DFT results

Task: estimate the r2SCAN+rVV10 result for Pd15Se2 (space group No. 115).
Answer: density 10.65 g/cm^3, E_compound − E_competing phases 48 meV per atom, cohesive energy per atom 4.30 eV per atom and total density of states (TDOS) at EF 1.05 per eV per atom

Q: What does DFT-r2SCAN give for CdGa2SnN4 (space group I-4)?
A: The density is 6.67 g/cm^3, the E_compound − E_competing phases is 111 meV per atom and the cohesive energy per atom is 3.86 eV per atom.

Q: What does DFT-r2SCAN give for Na2CoN (space group P-3m1)?
A: The density is 3.15 g/cm^3, the E_compound − E_competing phases is -50 meV per atom and the cohesive energy per atom is 3.04 eV per atom.

Q: What does r2SCAN+rVV10 give for RuIr3Sb3Te2S3 (space group No. 146)?
A: The density is 9.90 g/cm^3 and the cohesive energy per atom is 4.79 eV per atom.

Task: estimate the DFT-r2SCAN result for Er2OS2 (space group No. 14).
Answer: density 7.40 g/cm^3 and E_compound − E_competing phases 16 meV per atom

Task: estimate the DFT-r2SCAN result for NbMnSb (space group No. 129).
Answer: density 7.52 g/cm^3, cohesive energy per atom 4.32 eV per atom and total density of states (TDOS) at EF 0.335 per eV per atom

Task: estimate the DFT-r2SCAN result for LiNi8Ga3O16 (space group No. 6).
Answer: density 5.83 g/cm^3, E_compound − E_competing phases 21 meV per atom, cohesive energy per atom 4.75 eV per atom and total density of states (TDOS) at EF 0.14 per eV per atom

Q: What does r2SCAN+rVV10 give for La27As22Te7 (space group No. 12)?
A: The density is 5.95 g/cm^3, the E_compound − E_competing phases is 33 meV per atom, the cohesive energy per atom is 5.37 eV per atom and the total density of states (TDOS) at EF is 0.09 per eV per atom.

Q: What does r2SCAN+rVV10 give for ordered Ge0.0625Si0.9375C (space group No. 156)?
A: The density is 3.42 g/cm^3, the E_compound − E_competing phases is 23 meV per atom and the cohesive energy per atom is 6.52 eV per atom.

Q: What does DFT-r2SCAN give for Be3InBP4 (space group No. 215)?
A: The density is 3.16 g/cm^3, the E_compound − E_competing phases is 361 meV per atom, the cohesive energy per atom is 3.74 eV per atom and the total density of states (TDOS) at EF is 0.20 per eV per atom.

Q: What does DFT-r2SCAN give for BaLa9Al2N8 (space group No. 99)?
A: The density is 6.05 g/cm^3, the E_compound − E_competing phases is 20 meV per atom, the cohesive energy per atom is 5.43 eV per atom and the total density of states (TDOS) at EF is 0.24 per eV per atom.

Task: estimate the DFT-r2SCAN result for Cu56Au12Si9 (space group No. 148).
Answer: density 10.59 g/cm^3, E_compound − E_competing phases 54 meV per atom, cohesive energy per atom 3.92 eV per atom and total density of states (TDOS) at EF 0.28 per eV per atom

Q: What does DFT-r2SCAN give for Co3Pd (space group P63/mmc)?
A: The density is 9.89 g/cm^3, the E_compound − E_competing phases is 24 meV per atom, the cohesive energy per atom is 4.56 eV per atom and the total density of states (TDOS) at EF is 0.44 per eV per atom.

Q: What does r2SCAN+rVV10 give for Zn3BeSe4 (space group No. 215)?
A: The density is 5.15 g/cm^3, the E_compound − E_competing phases is 16 meV per atom and the cohesive energy per atom is 3.31 eV per atom.

Task: estimate the r2SCAN+rVV10 result for Rb2HgSe2 (space group No. 12).
Answer: density 4.44 g/cm^3, E_compound − E_competing phases 26 meV per atom and cohesive energy per atom 2.54 eV per atom

Q: What does DFT-r2SCAN give for Ba6Sc2Al3IrO15 (space group No. 187)?
A: The density is 5.58 g/cm^3, the E_compound − E_competing phases is 29 meV per atom and the cohesive energy per atom is 6.05 eV per atom.

Task: estimate the DFT-r2SCAN result for Mo6Os (space group No. 12).
Answer: density 11.77 g/cm^3, E_compound − E_competing phases 72 meV per atom, cohesive energy per atom 5.92 eV per atom and total density of states (TDOS) at EF 0.61 per eV per atom

Task: estimate the DFT-r2SCAN result for BaHSi2B2O8F (space group No. 1).
Answer: density 3.78 g/cm^3, E_compound − E_competing phases 135 meV per atom and cohesive energy per atom 6.01 eV per atom

Task: estimate the DFT-r2SCAN result for Sr3Ag2Ga9 (space group Immm).
Answer: density 6.30 g/cm^3, E_compound − E_competing phases 41 meV per atom, cohesive energy per atom 3.03 eV per atom and total density of states (TDOS) at EF 0.22 per eV per atom

Q: What does r2SCAN+U give for Ti3O4 (space group No. 2)?
A: The density is 4.44 g/cm^3 and the E_compound − E_competing phases is 68 meV per atom.

Q: What does DFT (LDA) give for TiVB2C (space group No. 166)?
A: The density is 5.29 g/cm^3, the E_compound − E_competing phases is 37 meV per atom and the total density of states (TDOS) at EF is 0.29 per eV per atom.

Task: estimate the r2SCAN+rVV10 result for Hg5Te4Se (space group R3m).
Answer: density 7.88 g/cm^3, E_compound − E_competing phases 14 meV per atom, cohesive energy per atom 1.81 eV per atom and total density of states (TDOS) at EF 0.01 per eV per atom

Q: What does DFT-r2SCAN give for NaCa15Y31GeO64 (space group R3m)?
A: The density is 4.24 g/cm^3, the E_compound − E_competing phases is 74 meV per atom and the cohesive energy per atom is 6.63 eV per atom.

Task: estimate the r2SCAN+rVV10 result for CaSc2Se4 (space group No. 166).
Answer: density 4.30 g/cm^3, E_compound − E_competing phases 64 meV per atom and cohesive energy per atom 5.08 eV per atom

Q: What does r2SCAN+rVV10 give for Cs2Mg3S4 (space group Ibam)?
A: The density is 3.13 g/cm^3, the E_compound − E_competing phases is -25 meV per atom and the cohesive energy per atom is 3.79 eV per atom.

Q: What does DFT-r2SCAN give for Ti4Ni5Sb5 (space group No. 82)?
A: The density is 7.21 g/cm^3, the E_compound − E_competing phases is -3 meV per atom, the cohesive energy per atom is 4.52 eV per atom and the total density of states (TDOS) at EF is 0.38 per eV per atom.

Task: estimate the DFT-r2SCAN result for K2Sn3O7 (space group Pnma).
Answer: density 5.37 g/cm^3, E_compound − E_competing phases -61 meV per atom and cohesive energy per atom 4.50 eV per atom

Task: estimate the DFT-r2SCAN result for YCu4In (space group No. 216) (spin-restricted).
Answer: density 8.22 g/cm^3, cohesive energy per atom 3.99 eV per atom and total density of states (TDOS) at EF 0.035 per eV per atom

Task: estimate the DFT-r2SCAN result for LaSn (space group No. 63).
Answer: density 6.65 g/cm^3, E_compound − E_competing phases -21 meV per atom, cohesive energy per atom 4.52 eV per atom and total density of states (TDOS) at EF 0.60 per eV per atom

Task: estimate the optB86b-vdW result for Y2Te2Se (space group No. 166).
Answer: density 5.43 g/cm^3 and E_compound − E_competing phases 89 meV per atom

Q: What does r2SCAN+rVV10 give for Ca4GeTeSeS3 (space group No. 129)?
A: The density is 3.66 g/cm^3 and the cohesive energy per atom is 4.66 eV per atom.

Task: estimate the DFT-r2SCAN result for MgZr6O12 (space group R-3).
Answer: density 5.68 g/cm^3, E_compound − E_competing phases 66 meV per atom, cohesive energy per atom 7.19 eV per atom and total density of states (TDOS) at EF 0.20 per eV per atom